Simulation summary

Calculations on the gas-phase oxidative addition of SiH₂Cl₂ to Ir(CH₂CHCH₂)(CO)₂ to form Ir(CH₂CHCH₂)(SiH₂Cl)Cl(CO)₂ with PW6B95-D3(BJ)//ωB97X-D3(BJ) (remark: the same calculation in ωB97M-V missed its lab check on transition metals' reaction enthalpies; the path may end in a higher isomer of the product) yield a 298 K reaction enthalpy of -29.1 kJ mol⁻¹.
Calculations on an added O atom (bonded to 1 O at 1.46 Å, 1 Hf at 2.10 Å and 1 Zn at 2.18 Å; 0.5 Å into the amorphous HfO2 from the interface) at interstitial O (charge 0; 0.5 Å into the amorphous HfO2 from the interface) in a stack of HfO₂ on InGaZnO₄ (both amorphous) with r2SCAN ΔSCF on HSE06 geometries (remark: atoms' shifts narrowly missed their lab check; one small model of the interface) yield an O 1s binding energy shift relative to the average inside the defect-free amorphous HfO₂ of 2.19 eV.